Within r²SCAN, InIr2Sr2 (Immm, #71) is found to have a size of the In NMR quadrupolar coupling CQ of 428 MHz and a maximum indium nuclear quadrupole resonance (NQR) frequency of 70.5 MHz. SrAg11Zn (C2/m) was studied in r²SCAN, where its size of the Zn NMR quadrupolar coupling CQ equals 14.2 MHz and its maximum zinc nuclear quadrupole resonance (NQR) frequency equals 4.17 MHz. Within r²SCAN, As2Pd4SbSr (P4/mmm, #123) is found to have a size of the Sb NMR quadrupolar coupling CQ of 94.9 MHz, a maximum antimony nuclear quadrupole resonance (NQR) frequency of 28.5 MHz, an As-site Vzz of 14.2 ×10²¹ V/m², a ηQ(As) of 0.00, a size of the As NMR quadrupolar coupling CQ of 107 MHz and a maximum arsenic nuclear quadrupole resonance (NQR) frequency of 53.5 MHz. ScZr3C2 (P-3m1) was studied in r²SCAN, where its size of the Zr NMR quadrupolar coupling CQ equals 8.37 MHz and its maximum zirconium nuclear quadrupole resonance (NQR) frequency equals 2.22 MHz. Br4Cl2In2Pa (C2/m, #12) was studied in r²SCAN+rVV10, where its size of the Br NMR quadrupolar coupling CQ equals 40.8 MHz, its maximum bromine nuclear quadrupole resonance (NQR) frequency equals 20.9 MHz, its Cl-site Vzz equals 3.97 ×10²¹ V/m², its ηQ(Cl) equals 0.67, its size of the Cl NMR quadrupolar coupling CQ equals 7.85 MHz and its maximum chlorine nuclear quadrupole resonance (NQR) frequency equals 4.21 MHz. Within r²SCAN+U+rVV10, F6Ga2Ti (C2/m, #12) is found to have a size of the Ti NMR quadrupolar coupling CQ of 12.5 MHz and a maximum titanium nuclear quadrupole resonance (NQR) frequency of 2.53 MHz. Within r²SCAN, In3SZr5 (P63/mcm, #193) is found to have a size of the S NMR quadrupolar coupling CQ of 5.23 MHz and a maximum sulfur nuclear quadrupole resonance (NQR) frequency of 2.62 MHz. Within r²SCAN, Ag9Ca2Sr (R-3m, #166) is found to have a size of the Ca NMR quadrupolar coupling CQ of 0.067 MHz and a maximum calcium nuclear quadrupole resonance (NQR) frequency of 0.014 MHz. InMgZn10 (Pmmm, #47) was studied in r²SCAN, where its size of the In NMR quadrupolar coupling CQ equals 88.4 MHz and its maximum indium nuclear quadrupole resonance (NQR) frequency equals 14.7 MHz. Within r²SCAN, B4CaNi4 (P42/n, #86) is found to have a size of the Ni NMR quadrupolar coupling CQ of 7.02 MHz, a maximum nickel nuclear quadrupole resonance (NQR) frequency of 3.95 MHz, a B-site Vzz of 1.36 ×10²¹ V/m², a ηQ(B) of 0.20, a size of the B NMR quadrupolar coupling CQ of 1.33 MHz and a maximum boron nuclear quadrupole resonance (NQR) frequency of 0.670 MHz. Within r²SCAN+U, BiCrO9Se3 (P212121, #19) is found to have a size of the Cr NMR quadrupolar coupling CQ of 7.46 MHz and a maximum chromium nuclear quadrupole resonance (NQR) frequency of 3.83 MHz. Within r²SCAN, Hf3Zr3AlSb2 (P-62m) is found to have a size of the Zr NMR quadrupolar coupling CQ of 34.7 MHz, a maximum zirconium nuclear quadrupole resonance (NQR) frequency of 10.1 MHz, an Al-site Vzz of -2.14 ×10²¹ V/m², a ηQ(Al) of 0.00, a size of the Al NMR quadrupolar coupling CQ of 7.58 MHz and a maximum aluminum nuclear quadrupole resonance (NQR) frequency of 2.27 MHz. Within r²SCAN+U, Sr3MnTiO7 (I4mm) is found to have a size of the Ti NMR quadrupolar coupling CQ of 15.0 MHz and a maximum titanium nuclear quadrupole resonance (NQR) frequency of 3.21 MHz. Rh5SbSc2 (Pbam, #55) was studied in r²SCAN, where its size of the Sb NMR quadrupolar coupling CQ equals 84.5 MHz and its maximum antimony nuclear quadrupole resonance (NQR) frequency equals 22.9 MHz. AsCr2HK2O10 (P3221, #154) was studied in r²SCAN, where its size of the H NMR quadrupolar coupling CQ equals 0.042 MHz, its maximum hydrogen nuclear quadrupole resonance (NQR) frequency equals 0.035 MHz, its As-site Vzz equals -8.23 ×10²¹ V/m², its ηQ(As) equals 0.39, its size of the As NMR quadrupolar coupling CQ equals 61.9 MHz and its maximum arsenic nuclear quadrupole resonance (NQR) frequency equals 31.7 MHz. Within r²SCAN+U, MgCoMnF6 (P-31c) is found to have a size of the Co NMR quadrupolar coupling CQ of 98.9 MHz, a maximum cobalt nuclear quadrupole resonance (NQR) frequency of 21.2 MHz, a Mn-site Vzz of 0.33 ×10²¹ V/m², a ηQ(Mn) of 0.00, a size of the Mn NMR quadrupolar coupling CQ of 2.60 MHz and a maximum manganese nuclear quadrupole resonance (NQR) frequency of 0.779 MHz. Tutton's salt Cs2Ni(SO4)2·6H2O was studied in r²SCAN+U, where its size of the Ni NMR quadrupolar coupling CQ equals 9.06 MHz, its maximum nickel nuclear quadrupole resonance (NQR) frequency equals 4.86 MHz, its S-site Vzz equals -0.61 ×10²¹ V/m², its ηQ(S) equals 0.92, its size of the S NMR quadrupolar coupling CQ equals 1.03 MHz and its maximum sulfur nuclear quadrupole resonance (NQR) frequency equals 0.581 MHz. GeInTe3 (R-3, #148) was studied in r²SCAN+rVV10, where its size of the Ge NMR quadrupolar coupling CQ equals 22.5 MHz, its maximum germanium nuclear quadrupole resonance (NQR) frequency equals 3.74 MHz, its Te-site Vzz equals 37.8 ×10²¹ V/m² and its ηQ(Te) equals 0.06. Ga2Ir2LaMg (P-3m1, #164) was studied in r²SCAN, where its size of the Mg NMR quadrupolar coupling CQ equals 2.47 MHz, its maximum magnesium nuclear quadrupole resonance (NQR) frequency equals 0.741 MHz, its Ga-site Vzz equals 9.05 ×10²¹ V/m², its ηQ(Ga) equals 0.00, its size of the Ga NMR quadrupolar coupling CQ equals 37.4 MHz and its maximum gallium nuclear quadrupole resonance (NQR) frequency equals 18.7 MHz. Within r²SCAN, C2HfSc2 (R-3m, #166) is found to have a size of the Hf NMR quadrupolar coupling CQ of 275 MHz, a maximum hafnium nuclear quadrupole resonance (NQR) frequency of 58.9 MHz, a C-site Vzz of 0.33 ×10²¹ V/m² and a ηQ(C) of 0.00. MgMnF6 (P-31c) was studied in r²SCAN+U, where its size of the Mn NMR quadrupolar coupling CQ equals 2.00 MHz, its maximum manganese nuclear quadrupole resonance (NQR) frequency equals 0.599 MHz, its F-site Vzz equals 15.1 ×10²¹ V/m² and its ηQ(F) equals 0.15. Be2MgO6Te (C2/c, #15) was studied in r²SCAN, where its size of the Be NMR quadrupolar coupling CQ equals 0.296 MHz, its maximum beryllium nuclear quadrupole resonance (NQR) frequency equals 0.153 MHz, its Te-site Vzz equals -13.7 ×10²¹ V/m² and its ηQ(Te) equals 0.12. Within r²SCAN+rVV10, GeLuRbSe3 (P21/m, #11) is found to have a size of the Lu NMR quadrupolar coupling CQ of 79.5 MHz, a maximum lutetium nuclear quadrupole resonance (NQR) frequency of 16.1 MHz, a Ge-site Vzz of -7.98 ×10²¹ V/m², a ηQ(Ge) of 0.34, a size of the Ge NMR quadrupolar coupling CQ of 37.8 MHz and a maximum germanium nuclear quadrupole resonance (NQR) frequency of 6.25 MHz. C10H8Cl2Cu2N2 (P21/c) was studied in r²SCAN+rVV10, where its size of the Cu NMR quadrupolar coupling CQ equals 33.6 MHz, its maximum copper nuclear quadrupole resonance (NQR) frequency equals 17.8 MHz, its Cl-site Vzz equals -5.92 ×10²¹ V/m², its ηQ(Cl) equals 0.32, its size of the Cl NMR quadrupolar coupling CQ equals 11.7 MHz and its maximum chlorine nuclear quadrupole resonance (NQR) frequency equals 5.95 MHz.